First-principles data

At the DD-PBE0 on HSE06 geometries level, a complex of interstitial N and interstitial N (N_i–N_i) in wurtzite AlN [P63mc] (charge -1, spin 1/2, about C1 symmetry, nucleus: Al with 5 N at 1.93 to 2.04 Å, 2.04 Å from the atom with the most spin) shows an e²qQ/h of ²⁷Al of -1.99 MHz and a N↑ − N↓ in the atom's Voronoi cell of 0.015 electrons.